Simulation summary

compound  space group  system  theory  remark  result  observed
intermetallic Nb₃Ag  Cmmm  -  WC  -  DOS near EF (about ±0.2 eV) 0.737 states/eV per atom; avg. Fermi velocity vF 4.456 10⁵ m/s  -
intermetallic MoAg₂  Immm  -  DFT (r2SCAN)  -  DOS near EF (about ±0.2 eV) 0.691 states/eV per atom; avg. Fermi velocity vF 4.072 10⁵ m/s; electron spin polarization in an energy window around EF 47.96 %; maximum spin magnetic moment on a single atom 0.894 μB  -
TiNbC  P3m1  -  DFT (PBEsol)  -  DOS near EF (about ±0.2 eV) 0.968 states/eV per atom; avg. Fermi velocity vF 2.629 10⁵ m/s; direction-averaged Drude plasma frequency 4.199 eV; Drude plasma frequency for light polarized in the basal plane 4.300 eV; Drude plasma frequency for light polarized along c 3.989 eV; bulk resistivity × MFP, directional mean 8.547 10⁻¹⁶ Ω m²  -
hafnium niobium nitride HfNb₃N₄  P6̄m2  -  DFT (r2SCAN)  -  DOS near EF (about ±0.2 eV) 0.191 states/eV per atom; shear modulus (VRH average) 196.6 GPa; modulus of elasticity (Hill average) 488.5 GPa; C11 597.7 GPa; C12 196.5 GPa; C13 152.1 GPa  -
body-centered cubic niobium metal  -  P = 6 GPa  LDA (VWN)  -  DOS near EF (about ±0.2 eV) 1.487 states/eV per atom; avg. Fermi velocity vF 5.757 10⁵ m/s  -
rubidium  Im3̄m  +1.6% biaxial strain parallel to (001)  PBE+SOC  -  DOS near EF (about ±0.2 eV) 0.754 states/eV per atom; avg. Fermi velocity vF 8.173 10⁵ m/s; direction-averaged Drude plasma frequency 4.330 eV; Drude plasma frequency for light polarized in the basal plane 4.322 eV; Drude plasma frequency for light polarized along c 4.344 eV; bulk resistivity × MFP, directional mean 22.47 10⁻¹⁶ Ω m²  unstrained Rb (Im-3m): plasma energy 3.65 eV (from optical plasma edge, core polarisation neglected)
AlNbC2  R-3m  -  DFT (r2SCAN)  -  DOS near EF (about ±0.2 eV) 0.152 states/eV per atom; avg. Fermi velocity vF 7.268 10⁵ m/s; direction-averaged Drude plasma frequency 4.616 eV; Drude plasma frequency for light polarized in the basal plane 4.736 eV; Drude plasma frequency for light polarized along c 4.365 eV; bulk resistivity × MFP, directional mean 17.80 10⁻¹⁶ Ω m²  -
intermetallic ScPd₂Al  Fm3̄m  using the ScPd₂Sn cell parameters  DFT (PBEsol)  -  DOS near EF (about ±0.2 eV) 0.509 states/eV per atom; avg. Fermi velocity vF 6.254 10⁵ m/s  -
strontium palladium germanide SrPd₂Ge₂  I4/mmm  -  DFT (PBEsol)  -  DOS near EF (about ±0.2 eV) 0.557 states/eV per atom; shear modulus (VRH average) 33.99 GPa; modulus of elasticity (Hill average) 90.11 GPa; C11 143.9 GPa; C12 40.33 GPa; C13 71.32 GPa  -
α-Sn  Fd-3m  -  SCAN  -  DOS near EF (about ±0.2 eV) 0.080 states/eV per atom  -
AuAg2In  P-3m1  -  DFT (LDA)  doubtful  DOS near EF (about ±0.2 eV) 0.338 states/eV per atom; avg. Fermi velocity vF 8.866 10⁵ m/s  -
LaGeSi  P6₃/mmc  -  DFT (PBEsol)  -  DOS near EF (about ±0.2 eV) 0.719 states/eV per atom; direction-averaged Drude plasma frequency 5.980 eV; Drude plasma frequency for light polarized in the basal plane 6.487 eV; Drude plasma frequency for light polarized along c 4.807 eV; bulk resistivity × MFP, directional mean 8.870 10⁻¹⁶ Ω m²; basal-plane ρλ 7.761 10⁻¹⁶ Ω m²  -